- lithium iron vanadium fluoride Li2FeVF7 (space group Imm2): r2SCAN max. atomic spin moment m_s 3.790 Bohr magnetons
- Mg3FeSi2O8 (space group Pmc21), +0.75% uniaxial strain along [010]: r2SCAN max. atomic spin moment m_s 3.658 Bohr magnetons, elastic strain energy 0.440 meV per atom, uniaxial stress (tension positive) 2.023 GPa